First-principles data

crystal & case & theory & remark & result \\
\hline
vacuum-separated HfO2 (101) slab containing 5 cation planes and constructed from the tetragonal structure (space group P42/nmc) & planes indexed using lattice constants 3.6, 3.6, 5.2 Å, after adsorption of 3 H2O on each face of the 45 Å² cell & r2SCAN+rVV10 & this method missed its lab check; it may have no barrier to the lower form; only metastable & specific surface energy (mean of both faces, relative to the crystal and free H2O at 0 K) 0.03 J/m²; ΔE per adsorbed H2O with respect to the clean film (negative when adsorption is favored) -1.419 eV \\
a free-standing (110) film of 6 cation layers cut from tetragonal (P42/nmc) ZrO2 & indexed on a 3.6 × 3.6 × 5.2 Å cell, with 1 × (O added as a peroxide) on each face per 26 Å² cell & r2SCAN+rVV10 & not checked against measurements; it may have no barrier to the lower form; only metastable & specific surface energy (mean of both faces, relative to the crystal and free O2 at 0 K) 1.99 J/m²; relative energy ΔE taking the bulk m-phase (P21/c) and isolated O2 at 0 K as zero 608.5 meV per cation; surface peroxide formation energy E_f per extra O atom (bare slab reference, O2 reservoir, negative if favorable) -0.243 eV; relative energy (vs. this slab's lowest-energy structure found) 80 meV per cation; unsigned vacuum potential jump ΔV_vac between opposite faces 0.00 eV; Δ(E_vac − E_VBM) relative to the bare film (bulk VBM, mean of the two faces) 0.00 eV \\